compound & symmetry & theory & reflectance (450 nm) [%] & reflectance (550 nm) [%] & reflectance (633 nm) [%] & reflectance (650 nm) [%] \\
\hline
Rh2 Zn5 & No. 166 & r²SCAN & 44 & 52 & 58 & 59 \\
Hf3 Sc1 Ti2 & No. 189 & r²SCAN & 57 & 56 & 55 & 55 \\
B4 Ir1 La2 Rh4 & No. 69 & r²SCAN & 43 & 51 & 54 & 56 \\
Ga6 Mg4 Pd7 & No. 229 & r²SCAN & 58 & 67 & 72 & 72 \\
Sc4SnO & C2/c & r²SCAN & 45 & 46 & 48 & 48 \\
Mg1 Sc2 Sn2 & No. 127 & r²SCAN & 48 & 52 & 51 & 51 \\
Bi1 P2 Sb1 Zr4 & No. 187 & r²SCAN & 45 & 48 & 46 & 46 \\
Bi1 Ca1 & No. 12 & r²SCAN+rVV10 & 47 & 45 & 43 & 43 \\